First-principles data

- amorphous HfO2–SiO2–Al2O3 (58.2 mol% HfO2, 36 mol% SiO2, 5.8 mol% Al2O3): r2SCAN with HSE06's shift (remark: a learned potential made the glass) theoretical optical band gap (Tauc) 5.91 eV, n(633 nm) 1.832
- amorphous WO3-doped In2O3 (18.2 mol% WO3): DFT (r2SCAN) (remark: a learned potential made the glass) ε(0) 15.8
- amorphous HfO2–SrO–Al2O3 (72.8 mol% HfO2, 24.6 mol% SrO, 2.6 mol% Al2O3): DFT (r2SCAN) (remark: a learned potential made the glass) ε(0) 17.0
- amorphous Al0.68Sr0.32O0.96N0.25: r2SCAN+rVV10 (remark: a learned potential made the glass) density 3.570 g/cm3, Young's modulus 105 GPa, mean coordination of the cations 4.87, mean nearest-neighbour bond distance 2.150 angstrom, formation energy E_f -2.79 eV atom⁻¹
- amorphous Hf0.57Al0.26La0.17O1.11N0.45: DFT (r2SCAN) (remark: a learned potential made the glass) ε(0) 19.7
- amorphous N37Si63 (density 2.482 g/cm³): r2SCAN with HSE06's shift (remark: a learned potential made the glass; this method failed a lab check: refractive index) n(633 nm) 2.978
- amorphous ZnO–SnO2–Al2O3 (59.3 mol% ZnO, 34.9 mol% SnO2, 5.8 mol% Al2O3): DFT (r2SCAN) (remark: a learned potential made the glass) ε(0) 13.7
- amorphous Ta59Y22Si19 oxide: r2SCAN with HSE06's shift (remark: a learned potential made the glass) theoretical optical band gap (Tauc) 4.97 eV, n(633 nm) 1.919
- amorphous Ta2O5–Ga2O3 (52 mol% Ta2O5, 48 mol% Ga2O3): r2SCAN+rVV10 (remark: a learned potential made the glass) density 6.524 g/cm3, Young's modulus 90.5 GPa, mean coordination of the cations 5.07, mean nearest-neighbour bond distance 1.927 angstrom, formation energy E_f -2.60 eV atom⁻¹
- amorphous Y0.92Sr0.08O0.61N0.57: DFT (r2SCAN) (remark: a learned potential made the glass) ε(0) 20.2
- amorphous HfO2–Ta2O5–Y2O3–SiO2 (67.1 mol% HfO2, 15.5 mol% Ta2O5, 8.7 mol% Y2O3, 8.7 mol% SiO2): DFT (r2SCAN) (remark: a learned potential made the glass) ε(0) 17.5
- amorphous Ta2O5–HfO2 (51.5 mol% Ta2O5, 48.5 mol% HfO2): DFT (r2SCAN) (remark: a learned potential made the glass) ε(0) 15.8
- amorphous SiO2–Al2O3–Y2O3 (62.1 mol% SiO2, 20.7 mol% Al2O3, 17.2 mol% Y2O3): hybrid DFT (HSE06) (remark: a learned potential made the glass) theoretical band gap including tail states 5.80 eV
- amorphous Ta86La14 oxide: r2SCAN with HSE06's shift (remark: a learned potential made the glass) theoretical optical band gap (Tauc) 4.76 eV, n(633 nm) 2.046
- amorphous Se67Si19Ge14: r2SCAN with HSE06's shift (remark: a learned potential made the glass) n(1550 nm) 2.271
- amorphous Te35Ge27As26S12: r2SCAN with HSE06's shift (remark: a learned potential made the glass; this method failed a lab check: Tauc gap, between like materials) theoretical optical band gap (Tauc) 0.763 eV
- amorphous Si61Al24Li15 oxide: r2SCAN with HSE06's shift (remark: a learned potential made the glass) theoretical optical band gap (Tauc) 6.71 eV, n(633 nm) 1.510
- amorphous Se77Ge23: DFT (r2SCAN) (remark: a learned potential made the glass) ε(0) 8.05
- amorphous Hf0.82Al0.13Y0.05O1.39N0.35: r2SCAN+rVV10 (remark: a learned potential made the glass) density 8.921 g/cm3, Young's modulus 163 GPa, mean coordination of the cations 6.08, mean nearest-neighbour bond distance 2.107 angstrom, formation energy E_f -3.25 eV atom⁻¹
- amorphous In57Zn38Si5 oxide: DFT (r2SCAN) (remark: a learned potential made the glass) ε(0) 16.0
- amorphous Al2O3–Y2O3–SiO2–HfO2 (34.4 mol% Al2O3, 18.3 mol% Y2O3, 29 mol% SiO2, 18.3 mol% HfO2): r2SCAN with HSE06's shift (remark: a learned potential made the glass) theoretical optical band gap (Tauc) 5.98 eV, n(633 nm) 1.772
- amorphous SnO2–Ga2O3–ZnO (68.3 mol% SnO2, 19.8 mol% Ga2O3, 12 mol% ZnO): r2SCAN+rVV10 (remark: a learned potential made the glass) density 6.208 g/cm3, Young's modulus 134 GPa, mean coordination of the cations 5.42, mean nearest-neighbour bond distance 2.015 angstrom, formation energy E_f -1.82 eV atom⁻¹
- amorphous Si62Al22Ca16 oxynitride with 46% N: r2SCAN+rVV10 (remark: a learned potential made the glass) density 2.943 g/cm3, Young's modulus 153 GPa, mean coordination of the cations 4.49, mean nearest-neighbour bond distance 1.905 angstrom, formation energy E_f -2.18 eV atom⁻¹
- amorphous Si66Al34 oxynitride with 11% N: r2SCAN+rVV10 (remark: a learned potential made the glass) density 2.557 g/cm3, Young's modulus 96.4 GPa, mean coordination of the cations 4.07, mean nearest-neighbour bond distance 1.694 angstrom, formation energy E_f -2.76 eV atom⁻¹